DFT results

Q: What does PET-OMAD-S (machine-learned potential) give for the (100) surface of In6Sn (space group C2/m) (11.2 Å film) (remark: doubtful)?
A: The surface energy per unit area is 0.5 J/m2.

Q: What does optB88-vdW give for the cadmium stannate(010) surface (space group Pbam, No. 55) (film 5.1 angstroms in thickness)?
A: The electron affinity (EA) is 5.1 eV.

Q: What does rev-vdW-DF2 give for the (11-20) surface of AlBN2 (space group R3m) (5.7 Å film) (remark: doubtful: it includes the strain energy of another functional's geometry)?
A: The surface energy per unit area is 0.6 J/m2.

Q: What does GGA-PBE give for a (101) surface slab of PdZn (≈9-Å-thick layer)?
A: The work function Φ is 4.7 eV.